First-principles data

Task: estimate the hybrid DFT (HSE06) result for Al1 Cu1 Ga4 Te8 (P-42m) (+1.5% uniaxial strain along [001]).
Answer: energy at which optical absorption first reaches 10 per micrometre 2.481 eV, reflectance (589 nm) 27.94 %, refractive index n (λ = 589 nm) 3.213, extinction coefficient at 589 nm 0.291, refractive index n (λ = 193 nm) 1.829 and extinction coefficient at 193 nm 2.450

Task: estimate the DFT (r2SCAN) result for Ge4 Hf3 Sb4 Sc1 (Fmm2).
Answer: unit-cell parameter a 7.596 Å, b 7.599 Å, lattice parameter c 17.31 Å, crystal density 9.026 g cm⁻³ and mean nearest-neighbour (NN) spacing 2.830 Å

Q: What does PET-OMAD-S+D3(BJ) (machine-learned potential) give for C4H8N2OS (P21/c) (at 4 GPa)?
A: The lowest q = 0 optical phonon frequency ν_opt (minus sign if imaginary) is 66.51 cm⁻¹.

Q: What does hybrid DFT (HSE06) give for B4 Nb3 (Immm)?
A: The ΔEf is -0.9 eV atom⁻¹.

Task: estimate the SCAN result for Cd3 Mg1 Se1 Te3 (P3m1).
Answer: ΔEf -0.6 eV atom⁻¹

Q: What does DFT (PBEsol) give for Ag2 Hg1 S3 Se1 Sn1 (Pm)?
A: The energy per atom referenced to the Cm atomic arrangement is 69.33 meV/atom.

Task: estimate the MACE-MPA-0 (machine-learned potential) result for Cd1 Cs1 Mg3 P3 (Pmm2).
Answer: lowest q = 0 optical phonon frequency ν_opt (minus sign if imaginary) 32.78 cm⁻¹

Task: estimate the PET-MAD-S 1.6 (machine-learned potential) result for Cd4 Hg3 S6 Se1 (R3m) (remark: without LO-TO splitting).
Answer: top zone-centre optical mode 293 cm⁻¹

Q: What does r2SCAN+D3(BJ) give for Ti3Se4Te2 (C2/m)?
A: The cell volume per atom is 24 Å^3/atom.

Q: What does PET-OMAD-S (machine-learned potential) give for La1 Pd1 Si1 Zn2 (Imm2) (remark: doubtful: it relaxed to a cell whose proportions differ from the given one's by over 8%)?
A: The ΔEf is -0.6 eV atom⁻¹.

Task: estimate the DFT-LDA result for InGaAl4As4P2 (Cm).
Answer: harmonic mean of the directional hole effective masses 0.216 mₑ

Task: estimate the OFR2 result for Fe3 Ge1 O4 (I-42m) (at 6 GPa) (remark: not the ground state).
Answer: magnetic moment 1.5 μ_B/atom